Calculated properties

Sr2LaV2O7 (C2/m) by r2SCAN meta-GGA => G-modulus 93 GPa, Young's modulus E 235 GPa
tetragonal Ti₄Co₂Au₂Zn (I4/mmm) by r2SCAN meta-GGA => G-modulus 63 GPa, Young's modulus E 165 GPa
L12 Pd3Au (Pm-3m) by r2SCAN meta-GGA => G-modulus 48 GPa, Young's modulus E 133 GPa
orthorhombic TaMoTe₄ (Pmma) by r2SCAN+D4 => G-modulus 25 GPa, Young's modulus E 61 GPa
monoclinic Ge₂MoO₆ (P2₁/c) by r2SCAN+U => G-modulus 114 GPa, Young's modulus E 295 GPa
monoclinic BaAg₃Sb₂ (C2/m) by r2SCAN+rVV10 => G-modulus 17 GPa, Young's modulus E 47 GPa
rhombohedral MgHfZr₄N₆ (R-3m) by r2SCAN meta-GGA => G-modulus 163 GPa, Young's modulus E 397 GPa
orthorhombic NbO(AsO₄) (Pna2₁) by r2SCAN meta-GGA => G-modulus 40 GPa, Young's modulus E 98 GPa
rhombohedral MgV₂B₆ (R-3m) by r2SCAN meta-GGA => G-modulus 242 GPa, Young's modulus E 545 GPa
Lu3Y4Pd4 (I4/mmm) by r2SCAN meta-GGA => G-modulus 33 GPa, Young's modulus E 87 GPa
GeSi5C6 (P3m1) by r2SCAN+rVV10 => G-modulus 195 GPa, Young's modulus E 453 GPa
trigonal Hf₂Ni₃Pd₃ (P3m1) by r2SCAN meta-GGA => G-modulus 91 GPa, Young's modulus E 237 GPa
tetragonal TiAg₂Al₅ (I4/mmm) by r2SCAN meta-GGA => G-modulus 61 GPa, Young's modulus E 152 GPa
orthorhombic RuTeS (Pbca) by r2SCAN meta-GGA => G-modulus 93 GPa, Young's modulus E 228 GPa
triclinic La₃Bi₅O₁₂ (P1) by r2SCAN+U => G-modulus 33 GPa, Young's modulus E 82 GPa
Cu2GaAlSe2S2 (C2) by r2SCAN+rVV10 => G-modulus 35 GPa, Young's modulus E 91 GPa